DFT results

According to r²SCAN, CrMo2W6 in Fmmm has a minimum tungsten–chromium bond distance d_min of 2.69 Å and a minimum tungsten–molybdenum bond distance d_min of 2.69 Å.

According to r²SCAN, Ir2Rh2Co in Immm has a shortest Ir–Ir bond length of 2.57 Å and a minimum cobalt–rhodium bond distance d_min of 2.64 Å.

At the r²SCAN level, MnNbB3 in Cmcm shows a shortest B–B bond length of 1.78 Å, a minimum manganese–boron bond distance d_min of 2.15 Å and a minimum niobium–boron bond distance d_min of 2.39 Å.

According to r2SCAN+rVV10, CeAuI5 in C2/c has a minimum gold–iodine bond distance d_min of 2.67 Å and a minimum cerium–iodine bond distance d_min of 2.93 Å.

According to r2SCAN+U+rVV10, Tl2BaMnBr6 in P21/c has a minimum manganese–bromine bond distance d_min of 2.69 Å, a minimum barium–bromine bond distance d_min of 3.17 Å and a minimum thallium–bromine bond distance d_min of 3.22 Å.

At the r²SCAN level, Zn11PtSc in C2/m shows a shortest Zn–Zn bond length of 2.53 Å, a minimum platinum–zinc bond distance d_min of 2.54 Å and a minimum scandium–zinc bond distance d_min of 3.06 Å.

According to r²SCAN, PtNi2Co5 in Pmmn has a shortest Co–Co bond length of 2.44 Å, a minimum cobalt–nickel bond distance d_min of 2.44 Å and a minimum nickel–platinum bond distance d_min of 2.52 Å.

According to r²SCAN, RhNb2Ta2 in I4/mmm has a minimum tantalum–rhodium bond distance d_min of 2.78 Å and a shortest Nb–Nb bond length of 2.81 Å.

At the r²SCAN level, Ni3Pt2 in P21/m shows a shortest Ni–Ni bond length of 2.42 Å, a minimum nickel–platinum bond distance d_min of 2.53 Å and a shortest Pt–Pt bond length of 2.62 Å.

According to r2SCAN+rVV10, FeNb4V3Se20 in Pm has a shortest Se–Se bond length of 2.36 Å, a minimum iron–selenium bond distance d_min of 2.42 Å, a minimum vanadium–selenium bond distance d_min of 2.43 Å and a minimum niobium–selenium bond distance d_min of 2.63 Å.

According to r²SCAN, Sc3BSe6 in Cmc2_1 has a minimum boron–selenium bond distance d_min of 2.06 Å and a minimum scandium–selenium bond distance d_min of 2.65 Å.

According to r²SCAN, Rh3Mg3Ge in R-3m has a minimum magnesium–rhodium bond distance d_min of 2.60 Å and a minimum rhodium–germanium bond distance d_min of 2.60 Å.

According to r2SCAN+rVV10, Na2RaAs4 in C2/c has a shortest As–As bond length of 2.43 Å, a minimum sodium–arsenic bond distance d_min of 3.05 Å and a minimum radium–arsenic bond distance d_min of 3.40 Å.

At the r²SCAN level, MoNi2Pd in Pmmm shows a shortest Ni–Ni bond length of 2.55 Å, a minimum molybdenum–nickel bond distance d_min of 2.58 Å and a minimum nickel–palladium bond distance d_min of 2.63 Å.

According to r²SCAN, strontium niobium oxynitride in I4cm has a minimum niobium–nitrogen bond distance d_min of 1.82 Å, a minimum niobium–oxygen bond distance d_min of 2.03 Å and a minimum strontium–oxygen bond distance d_min of 2.54 Å.

At the r²SCAN level, Y5ZrP6 in C2/m shows a minimum zirconium–phosphorus bond distance d_min of 2.72 Å and a minimum yttrium–phosphorus bond distance d_min of 2.80 Å.

According to r²SCAN, TiMn3Mg2S8 in C2/m has a minimum manganese–sulfur bond distance d_min of 2.39 Å, a minimum titanium–sulfur bond distance d_min of 2.40 Å and a minimum magnesium–sulfur bond distance d_min of 2.43 Å.

At the r²SCAN level, Ir9NiV2 in P4/mmm shows a minimum vanadium–iridium bond distance d_min of 2.62 Å, a shortest Ir–Ir bond length of 2.67 Å and a minimum nickel–iridium bond distance d_min of 2.69 Å.

According to r²SCAN, TaIr5Ga4 in P4/mmm has a minimum iridium–gallium bond distance d_min of 2.60 Å and a minimum tantalum–iridium bond distance d_min of 2.82 Å.

According to r²SCAN, ScNiS2 in P3m1 has a minimum nickel–sulfur bond distance d_min of 2.21 Å and a minimum scandium–sulfur bond distance d_min of 2.54 Å.

At the r2SCAN+rVV10 level, K8I4BrCl3 in R-3m shows a minimum potassium–chlorine bond distance d_min of 3.20 Å, a minimum potassium–bromine bond distance d_min of 3.25 Å and a minimum potassium–iodine bond distance d_min of 3.42 Å.

According to r2SCAN+rVV10, SrGeF4 in P4/nmm has a minimum germanium–fluorine bond distance d_min of 1.86 Å and a minimum strontium–fluorine bond distance d_min of 2.47 Å.

At the r²SCAN level, YLaLi2Se4 in P2/m shows a minimum lithium–selenium bond distance d_min of 2.84 Å, a minimum yttrium–selenium bond distance d_min of 2.87 Å and a minimum lanthanum–selenium bond distance d_min of 2.98 Å.

According to r²SCAN, AgNiMg2 in P4/mmm has a minimum magnesium–nickel bond distance d_min of 2.64 Å and a minimum magnesium–silver bond distance d_min of 2.87 Å.

According to r2SCAN+U, Cs3U2SCl10 in I4/mmm has a minimum uranium–sulfur bond distance d_min of 2.55 Å, a minimum uranium–chlorine bond distance d_min of 2.60 Å and a minimum cesium–chlorine bond distance d_min of 3.73 Å.

At the r2SCAN+rVV10 level, C12H16FeN6O2S2 in P-1 shows a minimum oxygen–hydrogen bond distance d_min of 0.98 Å, a minimum carbon–hydrogen bond distance d_min of 1.08 Å, a minimum carbon–nitrogen bond distance d_min of 1.17 Å, a minimum carbon–sulfur bond distance d_min of 1.63 Å and a minimum iron–nitrogen bond distance d_min of 1.90 Å.

According to r²SCAN, Ga2BiOF7 in Imm2 has a minimum gallium–fluorine bond distance d_min of 1.89 Å, a minimum gallium–oxygen bond distance d_min of 1.89 Å and a minimum bismuth–oxygen bond distance d_min of 2.13 Å.

According to r²SCAN, BaRhCu2 in R-3m has a minimum rhodium–copper bond distance d_min of 2.50 Å and a minimum barium–copper bond distance d_min of 3.01 Å.

According to r2SCAN+rVV10, C16H9ClF3N3O2 in Pc has a minimum hydrogen–nitrogen bond distance d_min of 1.02 Å, a minimum carbon–hydrogen bond distance d_min of 1.08 Å, a minimum carbon–oxygen bond distance d_min of 1.23 Å, a minimum carbon–nitrogen bond distance d_min of 1.31 Å, a minimum carbon–fluorine bond distance d_min of 1.34 Å and a minimum oxygen–nitrogen bond distance d_min of 1.36 Å.

At the r²SCAN level, La3N2Br in P6_3/mmc shows a minimum lanthanum–nitrogen bond distance d_min of 2.48 Å and a minimum lanthanum–bromine bond distance d_min of 3.29 Å.

According to r²SCAN, ZrMn3 in R-3m has a shortest Mn–Mn bond length of 2.53 Å and a minimum zirconium–manganese bond distance d_min of 2.93 Å.

According to r2SCAN+rVV10, MnRaS2 in Cmcm has a minimum manganese–sulfur bond distance d_min of 2.35 Å and a minimum radium–sulfur bond distance d_min of 3.28 Å.